Simulation summary

Zn₂Si (zinc silicide) (Fm3̄m) (-2% (001) biaxial strain) was studied in HSE12s, where its calculated band gap equals 0.00 eV. Rh₂In₂Sn intermetallic (P3̄m1) (+1.5% (0001) biaxial strain) was studied in BLYP, where its calculated band gap equals 0.00 eV. TiHf₂Ga intermetallic (P4/mmm) was studied in vdW-DF-cx, where its calculated band gap equals 0.00 eV. InAlAsSb (Pmm2) was studied in QSGW (remark: doubtful: the k-mesh, or the interpolation on it, may be too coarse), where its calculated band gap equals 1.06 eV. Within hybrid DFT (HSE06), Mo₂Ru intermetallic (P3̄m1) is found to have a calculated band gap of 0.00 eV. Within DFT (r2SCAN), In₄GaP₂Sb₃ (R3m) (+1.6% (0001) biaxial strain) is found to have a calculated band gap of 0.00 eV. MgPt3 (Fmmm) was studied in vdW-DF2, where its calculated band gap equals 0.00 eV. Within hybrid DFT (HSE06), Ca2NCl (P63/mmc) is found to have a calculated band gap of 3.61 eV.